Calculated properties

formula; symmetry; case; method; remark; result
CoSi2; -; close-packed step with a triangular microfacet (type B) between (111) terraces, CaF2-type, no reconstruction, vicinal (110) with 4.3 Å wide terraces ending in a complete Si-Co-Si trilayer, step one trilayer high, 2nd-lowest-energy edge (PBEsol, mid-range μ), minimum edge CN = 3 on Si, +1 Si per period vs. bulk plus terraces; LDA on rescaled PBEsol geometries; the same calculation in r2SCAN+rVV10 missed its lab check; "step formation energy per period at chemical potentials midway between the elemental limits 1523 meV; ledge energy per unit length at the centre of the chemical potential window set by the pure elements 407.3 meV/Å; E_step per period (Co-rich, μ_Co = μ of pure Co) 1984 meV; E_step per period (Si-rich, μ_Si = μ of pure Si) 1061 meV"
MoSi2; -; [1-10] step on the (110) surface, C11b structure, unreconstructed, one layer high, from the vicinal (2 2 -1) surface with terraces 15.6 Å wide, second lowest-energy edge termination in PBEsol at midway chemical potentials, whose least coordinated atom is Si with 5 neighbours, stoichiometric; GGA-PBEsol; the same calculation in r2SCAN+rVV10 missed its lab check; "step energy per repeat unit along the edge 771 meV; E_step per unit length 170.8 meV/Å"
Ru; #194; alternating A- and B-type close-packed steps on the (0001) surface, stepped (01-16) face without reconstruction, monolayer steps, 7.0 Å terrace width, two alternating step edges averaged; r2SCAN+rVV10 on rescaled PBEsol geometries; this method missed its lab check; "step energy per repeat unit along the edge 622 meV; E_step per unit length 230.5 meV/Å"
AlNi; #221; [001] step on the (110) surface, vicinal (210), terrace width = 6.1 Å, step height = 1 layer, unreconstructed, minimum-energy edge termination (PBEsol, midpoint μ), CN_min = 8 (Al), Al excess vs bulk + terraces = 0.5 atoms/period; r2SCAN+rVV10 on rescaled PBEsol geometries; this method missed its lab check; "step formation energy per period at chemical potentials midway between the elemental limits 330 meV; ledge energy per unit length at the centre of the chemical potential window set by the pure elements 115.6 meV/Å; E_step per period (Ni-rich, μ_Ni = μ of pure Ni) 675 meV; E_step per period (Al-rich, μ_Al = μ of pure Al) -14 meV"
AlRu; #221; step (edge ∥ [011]) on the (100) surface (Al termination), unreconstructed, one layer high, from the vicinal (3 -1 1) surface with terraces 6.3 Å wide, third lowest-energy edge termination in PBEsol at midway chemical potentials, whose least coordinated atom is Al with 7 neighbours, with 1 fewer Al atom per period than the crystal and its terraces would have; LDA on rescaled PBEsol geometries; the same calculation in r2SCAN+rVV10 missed its lab check; "step formation energy per period at chemical potentials midway between the elemental limits 2487 meV; ledge energy per unit length at the centre of the chemical potential window set by the pure elements 593.8 meV/Å; E_step per period (Ru-rich, μ_Ru = μ of pure Ru) 1859 meV; E_step per period (Al-rich, μ_Al = μ of pure Al) 3115 meV"
Mo; Im-3m; step along [0-11] (that of faces tilted towards (100)) on the (211) surface, unreconstructed, one layer high, from the vicinal (12 5 5) surface with terraces 15.3 Å wide; LDA on rescaled PBEsol geometries; "the same calculation in r2SCAN+rVV10 missed its lab check; depends on the convention for the terraces' area, here their perpendicular projection"; "step energy per repeat unit along the edge 476 meV; E_step per unit length 108.0 meV/Å"
Rh; #225; [011] step on the (100) surface, obtained from the unreconstructed stepped (7 -1 1) surface with single-layer steps and 9.3 Å terraces; r2SCAN+rVV10 on rescaled PBEsol geometries; this method missed its lab check; "step energy per repeat unit along the edge 215 meV; E_step per unit length 80.1 meV/Å"
Al3Sc; -; [11-2]-oriented open step edge on the (111) face, L12 structure, unreconstructed, one layer high, from the vicinal (132) surface with terraces 5.8 Å wide, lowest-energy edge termination in PBEsol at midway chemical potentials, whose least coordinated atom is Sc with 6 neighbours, with 0.33 more Sc atoms per period than the crystal and its terraces would have; LDA on rescaled PBEsol geometries; the same calculation in r2SCAN+rVV10 missed its lab check; "step formation energy per period at chemical potentials midway between the elemental limits 1330 meV; ledge energy per unit length at the centre of the chemical potential window set by the pure elements 134.4 meV/Å; E_step per period (Al-rich, μ_Al = μ of pure Al) 1662 meV; E_step per period (Sc-rich, μ_Sc = μ of pure Sc) 998 meV"
TiN; Fm-3m; open step along [11-2] on the N-ended (111) surface, unreconstructed, one layer high, from the vicinal (153) surface with terraces 4.5 Å wide, lowest-energy edge termination in PBEsol at midway chemical potentials, whose least coordinated atom is N with 3 neighbours, with 1 fewer N atom per period than the crystal and its terraces would have; r2SCAN+rVV10 on rescaled PBEsol geometries; "this method missed its lab check; the unreconstructed terrace may be unstable against steps"; "step formation energy per period at chemical potentials midway between the elemental limits -503 meV; ledge energy per unit length at the centre of the chemical potential window set by the pure elements -96.9 meV/Å; E_step per period (Ti-rich, μ_Ti = μ of pure Ti) -2548 meV; E_step per period (N-rich, μ_N = μ of pure N) 1543 meV"
Al; #225; close-packed A-step edge (square microfacet) on the (111) face, obtained from the unreconstructed stepped (557) surface with single-layer steps and 13.9 Å terraces; r2SCAN+rVV10 on rescaled PBEsol geometries; this method missed its lab check; "step energy per repeat unit along the edge 272 meV; E_step per unit length 96.7 meV/Å"
NiSi2; -; close-packed step with a triangular microfacet (type B) between (111) terraces, fluorite structure, unreconstructed, full Si-Ni-Si trilayer termination, stoichiometric single-layer step on vicinal (110), terrace width 4.4 Å, most stable edge in PBEsol at midpoint chemical potentials, lowest-coordinated edge atom 6-fold Ni; RPBE on rescaled PBEsol geometries; the same calculation in r2SCAN+rVV10 missed its lab check; "step energy per repeat unit along the edge 287 meV; E_step per unit length 74.2 meV/Å"
Si2W; -; [1-10] step on the (110) surface, C11b structure, unreconstructed, one layer high, from the vicinal (1 1 -1) surface with terraces 7.8 Å wide, lowest-energy edge termination in PBEsol at midway chemical potentials, whose least coordinated atom is Si with 5 neighbours, with 1 more Si atom per period than the crystal and its terraces would have; GGA-PBEsol; "the same calculation in r2SCAN+rVV10 missed its lab check; not converged with the slab's thickness or the k-mesh; the unreconstructed terrace may be unstable against steps"; "step formation energy per period at chemical potentials midway between the elemental limits -129 meV; ledge energy per unit length at the centre of the chemical potential window set by the pure elements -28.6 meV/Å; E_step per period (W-rich, μ_W = μ of pure W) 206 meV; E_step per period (Si-rich, μ_Si = μ of pure Si) -465 meV"
Ir; Fm-3m; A step (close-packed, with a square microfacet) on the (111) surface, unreconstructed, one layer high, from the vicinal (335) surface with terraces 8.6 Å wide; GGA-PBEsol; the same calculation in r2SCAN+rVV10 missed its lab check; "step energy per repeat unit along the edge 719 meV; E_step per unit length 265.3 meV/Å"
Ag; Fm-3m; B step (close-packed, with a triangular microfacet) on the (111) surface, unreconstructed, one layer high, from the vicinal (775) surface with terraces 15.7 Å wide; GGA-PBEsol; the same calculation in r2SCAN+rVV10 missed its lab check; "step energy per repeat unit along the edge 237 meV; E_step per unit length 82.5 meV/Å"
Ta; #229; [1-10] step on the (110) surface, obtained from the unreconstructed stepped (5 5 -2) surface with single-layer steps and 8.2 Å terraces; RPBE on rescaled PBEsol geometries; the same calculation in r2SCAN+rVV10 missed its lab check; "step energy per repeat unit along the edge 808 meV; E_step per unit length 171.2 meV/Å"
Cu; #225; [1-10] step on the (110) surface, obtained from the unreconstructed stepped (5 5 -1) surface with single-layer steps and 8.9 Å terraces; LDA on rescaled PBEsol geometries; the same calculation in r2SCAN+rVV10 missed its lab check; "step energy per repeat unit along the edge 8 meV; E_step per unit length 3.4 meV/Å"
W; #229; [001] step on the (110) surface, obtained from the unreconstructed stepped (310) surface with single-layer steps and 4.5 Å terraces; RPBE on rescaled PBEsol geometries; the same calculation in r2SCAN+rVV10 missed its lab check; "step energy per repeat unit along the edge 817 meV; E_step per unit length 255.4 meV/Å"